formula; space group; method; C33 [GPa]; C44 [GPa]; Poisson's ratio (Voigt–Reuss–Hill average); v_L (polycrystal) [km/s]; polycrystalline transverse sound velocity [km/s]; Debye temperature Θ_D from the average sound velocity [K]
BaCaBi; P4/nmm, no. 129; r²SCAN; 43.93; 6.51; 0.291; 2.763; 1.499; 146.4
Pt5AgP; P4/mmm; r²SCAN; 300.6; 49.23; 0.382; 4.192; 1.830; 246.6